At the GGA-PBEsol level, wurtzite AlN with Sc on 27.1% of the cation sites ((0001) film at +1% biaxial strain, one quasi-random Al35Sc13N48 cell, single domain) (remark: not checked against measurements) shows a clamped-film piezoelectric coefficient d33,f along the film normal of 14.41 pm/V.
According to r2SCAN+rVV10, polar orthorhombic (Pca21) ZrO2 with Sc on 6.25% of the cation sites and compensating vacancies on 1.56% of the O sites ((111) film at +3% biaxial strain, one quasi-random Zr30Sc2O63 cell, single domain, axis 1 the long one and 3 along the polarization as counted from fluorite) (remark: not checked against measurements; the polar phase is strongly distorted) has a clamped-film piezoelectric coefficient d33,f along the film normal of 7.48 pm/V.
According to r2SCAN+rVV10, wurtzite AlN with 8.33% Zn and 8.33% Si on the cation sublattice ((0001) film at +2% biaxial strain, one quasi-random Al40Zn4Si4N48 cell, single domain) (remark: this method missed its lab check) has a clamped-film piezoelectric coefficient d33,f along the film normal of 5.53 pm/V.
At the r2SCAN+rVV10 level, In-doped wurtzite AlN with In on 33.3% of cation sites ((0001) film at +3% biaxial strain, one quasi-random Al32In16N48 cell, single domain) (remark: this method missed its lab check) shows a clamped-film piezoelectric coefficient d33,f along the film normal of 7.10 pm/V.
According to LDA, Gd-doped wurtzite GaN with Gd on 8.33% of cation sites ((0001) film at -2% biaxial strain, one quasi-random Ga44Gd4N48 cell, single domain) (remark: the same calculation in r2SCAN+rVV10 missed its lab check) has a clamped-film piezoelectric coefficient d33,f along the film normal of 1.96 pm/V.
According to LDA, wurtzite GaN ((0001) film at -1% biaxial strain, single domain) (remark: not checked against measurements) has a clamped-film piezoelectric coefficient d33,f along the film normal of 1.65 pm/V.
According to LDA, polar orthorhombic ZrO2 (space group 29) with cation-site Al at 6.25% and compensating O vacancies on 1.56% of the O sublattice ((111) film at +1% biaxial strain, one quasi-random Zr30Al2O63 cell, single domain, axis 1 the long one and 3 along the polarization as counted from fluorite) (remark: not checked against measurements) has a clamped-film piezoelectric coefficient d33,f along the film normal of -0.31 pm/V.
According to r2SCAN+rVV10, Ca-doped wurtzite ZnO with Ca on 25% of cation sites ((0001) film at -3% biaxial strain, one quasi-random Zn36Ca12O48 cell, single domain) (remark: this method missed its lab check) has a clamped-film piezoelectric coefficient d33,f along the film normal of 6.86 pm/V.